HSE12s predicts that a tetragonal intermetallic BaMg(101) slab (space group P4/mmm, no. 123) (12.1 Å thick film) has a work function of 2.48 eV.
HSEsol gives the (100) surface of IrSn4 (space group P4/nbm) (12.7 Å film) a work function of 4.33 eV.
DFT-PBEsol predicts that a tetragonal intermetallic W₂RuNi(100) slab (space group I4/mmm, no. 139) (5.7 Å thick film) has a work function of 4.58 eV.
DFT-PBEsol gives a monoclinic intermetallic La₃Ni₄Ga₂(010) slab (space group C2/m, no. 12) (8.4 Å thick film) a work function of 3.41 eV.
DFT-HSE06 gives a (112̄0) slab of trigonal TiMo₃Ga₂C₂ (titanium molybdenum gallium carbide) (space group P3m1, no. 156) (7.6 Å thick film) a work function of 3.78 eV.
DFT-r2SCAN gives a rhombohedral intermetallic MnPt₂Al₄(101̄1) slab (space group R3̄m, no. 166) (10.8 Å thick film) (remark: doubtful) a work function of 4.60 eV.
DFT-PBEsol gives a tetragonal intermetallic NiCu₄(110) slab (space group I4/m, no. 87) (4.0 Å thick film) a work function of 4.61 eV.
DFT-r2SCAN gives a rhombohedral intermetallic UPt(112̄0) slab (space group R3̄m, no. 166) (8.5 Å thick film) (remark: doubtful: the cell isn't fully relaxed) a work function of 2.88 eV.
TASK gives a monoclinic PdPtTe₂Se₂(010) slab (space group P2₁/c, no. 14) (9.8 Å thick film) a work function of 4.80 eV.
DFT-PBEsol predicts that a tetragonal intermetallic Mn₂Fe₅Al(100) slab (space group I4/mmm, no. 139) (3.9 Å thick film) (remark: doubtful) has a work function of 4.84 eV.
r²SCAN+D3(BJ)-ATM predicts that the (110) surface of WRu2Zn (space group P4/mmm) (8.6 Å film) has a work function of 4.95 eV.
DFT-HSE06 predicts that the (10-10) surface of Ti6ZnTe2 (space group P-62m) (12.2 Å film) has a work function of 3.63 eV.